Computed values

Within r2SCAN, cleavage through a sheet of interstitial Cu in the (111) plane of Si (Fd-3m) (1.95 Cu per nm² or 1 per 4 primitive cells of the plane, neutral cell, cut between atomic planes 2.36 Å apart) is found to have a decohesion stress at 2.2 Å opening without atomic relaxation of 2.72 GPa.
Cleavage through a sheet of Ca on Cu sites in the (111) plane of Cu (Fm-3m, No. 225) (1 Ca per 4 primitive in-plane unit cells (planar density 4.52 × 10¹⁴ cm⁻²), electrically neutral cell, fracture plane between layers initially 2.06 Å apart) was studied in r2SCAN, where its decohesion stress at 2.2 Å opening without atomic relaxation equals 3.39 GPa.
Within r2SCAN, cleavage through a sheet of interstitial H in the (10-10) plane of Al1 N1 (P63mc, No. 186) (hexagonal wurtzite, hydrogen sheet concentration 3.24 atoms per nm² or 1 for every 2 primitive 2D cells, uncharged cell, split between atomic planes spaced 1.79 Å, each surface exposing both Al and N) is found to have a decohesion stress at 0.25 Å opening without atomic relaxation of 35.7 GPa, a decohesion stress at 0.45 Å opening without atomic relaxation of 41.4 GPa, a decohesion stress at 0.65 Å opening without atomic relaxation of 39.0 GPa, a decohesion stress at 0.9 Å opening without atomic relaxation of 31.9 GPa, a decohesion stress at 1.4 Å opening without atomic relaxation of 17.2 GPa and a decohesion stress at 2.2 Å opening without atomic relaxation of 5.25 GPa.
Within r2SCAN, cleavage on the (110) plane of Pt (Fm-3m, No. 225) (cut across the 1.39 Å interlayer gap) (remark: a lower, probably false magnetic state was set aside) is found to have a decohesion stress at 0.15 Å opening without atomic relaxation of 15.4 GPa, a decohesion stress at 0.3 Å opening without atomic relaxation of 23.3 GPa, a decohesion stress at 0.45 Å opening without atomic relaxation of 26.8 GPa, a decohesion stress at 0.6 Å opening without atomic relaxation of 27.7 GPa, a decohesion stress at 0.8 Å opening without atomic relaxation of 26.6 GPa and a decohesion stress at 1.05 Å opening without atomic relaxation of 23.2 GPa.
Cleavage through a sheet of interstitial C in the (0001) plane of Ru (P63/mmc, No. 194) (1 C per 4 primitive in-plane unit cells (planar density 3.95 × 10¹⁴ cm⁻²), electrically neutral cell, fracture plane between layers initially 2.13 Å apart) was studied in r2SCAN, where its decohesion stress at 2.2 Å opening without atomic relaxation equals 5.21 GPa.
Cleavage on the (100) plane of Al3 Ta1 (I4/mmm, No. 139) (D022 structure, cut between atomic planes 1.92 Å apart, with Ta and Al outermost on both sides) was studied in r2SCAN, where its decohesion stress at 0.15 Å opening without atomic relaxation equals 14.7 GPa, its decohesion stress at 0.3 Å opening without atomic relaxation equals 24.5 GPa, its decohesion stress at 0.45 Å opening without atomic relaxation equals 30.0 GPa, its decohesion stress at 0.6 Å opening without atomic relaxation equals 32.0 GPa, its decohesion stress at 0.65 Å opening without atomic relaxation equals 32.1 GPa and its decohesion stress at 0.8 Å opening without atomic relaxation equals 31.1 GPa.
Within r2SCAN, cleavage through a sheet of interstitial N in the (111) plane of Rh (Fm-3m) (4.0 N per nm² or 1 per 4 primitive cells of the plane, neutral cell, cut between atomic planes 2.19 Å apart) is found to have a decohesion stress at 0.25 Å opening without atomic relaxation of 25.0 GPa, a decohesion stress at 0.45 Å opening without atomic relaxation of 28.6 GPa, a decohesion stress at 0.65 Å opening without atomic relaxation of 25.8 GPa, a decohesion stress at 0.9 Å opening without atomic relaxation of 19.7 GPa, a decohesion stress at 1.4 Å opening without atomic relaxation of 9.85 GPa and a decohesion stress at 2.2 Å opening without atomic relaxation of 3.06 GPa.
Within r2SCAN, cleavage on the (111) plane of N1 Ti1 (Fm-3m, No. 225) (interlayer spacing 1.22 Å at the cut, N termination on one face and Ti on the other) (remark: r2SCAN probably overstates the clean faces' magnetism) is found to have a decohesion stress at 1.05 Å opening without atomic relaxation of 58.5 GPa, a decohesion stress at 1.4 Å opening without atomic relaxation of 39.3 GPa, a decohesion stress at 1.9 Å opening without atomic relaxation of 19.6 GPa, a decohesion stress at 2.6 Å opening without atomic relaxation of 7.77 GPa and a decohesion stress at 3.6 Å opening without atomic relaxation of 2.23 GPa.
Cleavage through a sheet of Zr on Al sites in the (111) plane of Al (Fm-3m) (3.63 Zr per nm² or 1 per 4 primitive cells of the plane, neutral cell, cut between atomic planes 2.30 Å apart) was studied in r2SCAN, where its decohesion stress at 0.25 Å opening without atomic relaxation equals 10.9 GPa, its decohesion stress at 0.45 Å opening without atomic relaxation equals 13.9 GPa, its decohesion stress at 0.52 Å opening without atomic relaxation equals 14.1 GPa, its decohesion stress at 0.65 Å opening without atomic relaxation equals 13.7 GPa, its decohesion stress at 0.9 Å opening without atomic relaxation equals 11.6 GPa and its decohesion stress at 1.4 Å opening without atomic relaxation equals 7.26 GPa.
Within PBEsol, cleavage on the (100) plane of Fe (Im-3m, No. 229) (cut across the 1.39 Å interlayer gap) is found to have a decohesion stress at 0.15 Å opening without atomic relaxation of 19.7 GPa, a decohesion stress at 0.3 Å opening without atomic relaxation of 32.2 GPa, a decohesion stress at 0.45 Å opening without atomic relaxation of 38.8 GPa, a decohesion stress at 0.6 Å opening without atomic relaxation of 41.1 GPa, a decohesion stress at 0.8 Å opening without atomic relaxation of 39.1 GPa and a decohesion stress at 1.05 Å opening without atomic relaxation of 31.3 GPa.
Cleavage through a sheet of interstitial N in the (0001) plane of Co (P63/mmc, No. 194) (1 N per 4 primitive in-plane unit cells (planar density 4.78 × 10¹⁴ cm⁻²), electrically neutral cell, fracture plane between layers initially 1.98 Å apart) was studied in PBEsol, where its decohesion stress at 2.2 Å opening without atomic relaxation equals 3.40 GPa.
Cleavage on the (10-10) plane of Zn (P63/mmc, No. 194) (cut across the 1.51 Å interlayer gap) was studied in r2SCAN, where its decohesion stress at 1.05 Å opening without atomic relaxation equals 9.53 GPa, its decohesion stress at 1.4 Å opening without atomic relaxation equals 5.76 GPa, its decohesion stress at 1.9 Å opening without atomic relaxation equals 2.96 GPa, its decohesion stress at 2.6 Å opening without atomic relaxation equals 1.36 GPa and its decohesion stress at 3.6 Å opening without atomic relaxation equals 0.42 GPa.
Cleavage on the (110) plane of Nb (Im-3m, No. 229) (cut across the 2.34 Å interlayer gap) was studied in r2SCAN, where its decohesion stress at 1.4 Å opening without atomic relaxation equals 18.8 GPa, its decohesion stress at 1.9 Å opening without atomic relaxation equals 11.9 GPa, its decohesion stress at 2.6 Å opening without atomic relaxation equals 5.32 GPa and its decohesion stress at 3.6 Å opening without atomic relaxation equals 1.50 GPa.
Within r2SCAN, cleavage on the (101) plane of Pt2Si (I4/mmm) (cut between atomic planes 1.64 Å apart, with Pt outermost on both sides) is found to have a decohesion stress at 0.15 Å opening without atomic relaxation of 15.7 GPa, a decohesion stress at 0.3 Å opening without atomic relaxation of 22.7 GPa, a decohesion stress at 0.45 Å opening without atomic relaxation of 24.6 GPa, a decohesion stress at 0.6 Å opening without atomic relaxation of 23.7 GPa, a decohesion stress at 0.8 Å opening without atomic relaxation of 20.6 GPa and a decohesion stress at 1.05 Å opening without atomic relaxation of 15.9 GPa.
Within r2SCAN, cleavage on the (210) plane of Cl1 Na1 (Fm-3m, No. 225) (cleaved between atomic layers 1.25 Å apart, each surface terminated by both Na and Cl) is found to have a decohesion stress at 1.05 Å opening without atomic relaxation of 3.44 GPa, a decohesion stress at 1.4 Å opening without atomic relaxation of 2.58 GPa, a decohesion stress at 1.9 Å opening without atomic relaxation of 1.64 GPa, a decohesion stress at 2.6 Å opening without atomic relaxation of 0.74 GPa and a decohesion stress at 3.6 Å opening without atomic relaxation of 0.02 GPa.
Cleavage on the (010) plane of Si2 Ti1 (Fddd, No. 70) (C54 phase, b < a < c, cleaved at the 1.20 Å interlayer spacing, both surfaces terminated by Ti and Si) was studied in r2SCAN, where its decohesion stress at 1.4 Å opening without atomic relaxation equals 15.2 GPa, its decohesion stress at 1.9 Å opening without atomic relaxation equals 7.32 GPa, its decohesion stress at 2.6 Å opening without atomic relaxation equals 2.97 GPa and its decohesion stress at 3.6 Å opening without atomic relaxation equals 0.86 GPa.
Within r2SCAN, cleavage on the (311) plane of Co1 Si2 (Fm-3m, No. 225) (fluorite structure, cleaved between atomic planes 0.40 Å apart, one face Co-terminated and the other Si-terminated) (remark: may be of another magnetic state; r2SCAN probably overstates the clean faces' magnetism) is found to have a decohesion stress at 1.05 Å opening without atomic relaxation of 23.9 GPa, a decohesion stress at 1.4 Å opening without atomic relaxation of 18.3 GPa, a decohesion stress at 1.9 Å opening without atomic relaxation of 9.59 GPa, a decohesion stress at 2.6 Å opening without atomic relaxation of 4.17 GPa and a decohesion stress at 3.6 Å opening without atomic relaxation of 1.30 GPa.
Cleavage on the (110) plane of AlAs (F-43m) (cut between atomic planes 2.01 Å apart, with Al and As outermost on both sides) was studied in r2SCAN, where its decohesion stress at 1.05 Å opening without atomic relaxation equals 15.1 GPa, its decohesion stress at 1.4 Å opening without atomic relaxation equals 11.2 GPa, its decohesion stress at 1.9 Å opening without atomic relaxation equals 6.01 GPa, its decohesion stress at 2.6 Å opening without atomic relaxation equals 2.15 GPa and its decohesion stress at 3.6 Å opening without atomic relaxation equals 0.48 GPa.
Within r2SCAN, cleavage on the (110) plane of Ru1 Si1 (Pm-3m, No. 221) (cleaved between atomic layers 2.06 Å apart, each surface terminated by both Ru and Si) is found to have a decohesion stress at 1.05 Å opening without atomic relaxation of 16.7 GPa, a decohesion stress at 1.4 Å opening without atomic relaxation of 11.8 GPa, a decohesion stress at 1.9 Å opening without atomic relaxation of 5.48 GPa, a decohesion stress at 2.6 Å opening without atomic relaxation of 1.96 GPa and a decohesion stress at 3.6 Å opening without atomic relaxation of 0.63 GPa.
Within r2SCAN, cleavage on the (010) plane of HfSi2 (Cmcm) (C49 structure, axes c < a < b, cut between atomic planes 1.55 Å apart, with Si outermost on both sides) is found to have a decohesion stress at 0.15 Å opening without atomic relaxation of 14.0 GPa, a decohesion stress at 0.3 Å opening without atomic relaxation of 23.0 GPa, a decohesion stress at 0.45 Å opening without atomic relaxation of 27.6 GPa, a decohesion stress at 0.6 Å opening without atomic relaxation of 28.8 GPa, a decohesion stress at 0.8 Å opening without atomic relaxation of 27.1 GPa and a decohesion stress at 1.05 Å opening without atomic relaxation of 22.6 GPa.
Cleavage through a sheet of interstitial H in the (10-10) plane of Si3N4 (P63/m) (β-Si3N4-type structure, 9.06 H per nm² or 2 per primitive cell of the plane, neutral cell, cut between atomic planes 1.24 Å apart, with Si outermost on both sides) was studied in r2SCAN, where its decohesion stress at 2.2 Å opening without atomic relaxation equals 1.41 GPa.
Within r2SCAN, cleavage on the (211) plane of Al1 Ru1 (Pm-3m, No. 221) (cleaved between atomic layers 1.22 Å apart, each surface terminated by both Ru and Al) (remark: r2SCAN probably overstates the clean faces' magnetism) is found to have a decohesion stress at 1.4 Å opening without atomic relaxation of 21.3 GPa, a decohesion stress at 1.9 Å opening without atomic relaxation of 12.8 GPa, a decohesion stress at 2.6 Å opening without atomic relaxation of 5.49 GPa and a decohesion stress at 3.6 Å opening without atomic relaxation of 1.46 GPa.
Within r2SCAN, cleavage on the (211) plane of NiAl (Pm-3m) (cut between atomic planes 1.17 Å apart, with Ni and Al outermost on both sides) is found to have a decohesion stress at 0.15 Å opening without atomic relaxation of 15.3 GPa, a decohesion stress at 0.3 Å opening without atomic relaxation of 24.4 GPa, a decohesion stress at 0.45 Å opening without atomic relaxation of 28.0 GPa, a decohesion stress at 0.6 Å opening without atomic relaxation of 28.9 GPa, a decohesion stress at 0.8 Å opening without atomic relaxation of 27.6 GPa and a decohesion stress at 1.05 Å opening without atomic relaxation of 23.4 GPa.
Within r2SCAN, cleavage through a sheet of interstitial H in the (110) plane of Mo (Im-3m) (3.56 H per nm² or 1 per 4 primitive cells of the plane, neutral cell, cut between atomic planes 2.23 Å apart) is found to have a decohesion stress at 2.2 Å opening without atomic relaxation of 7.99 GPa.
Within r2SCAN, cleavage on the (100) plane of Mo1 Si2 (I4/mmm, No. 139) (C11b phase, cleavage at an interlayer spacing of 1.60 Å, mixed Mo/Si termination on both faces) is found to have a decohesion stress at 1.4 Å opening without atomic relaxation of 19.2 GPa, a decohesion stress at 1.9 Å opening without atomic relaxation of 10.0 GPa, a decohesion stress at 2.6 Å opening without atomic relaxation of 4.28 GPa and a decohesion stress at 3.6 Å opening without atomic relaxation of 1.28 GPa.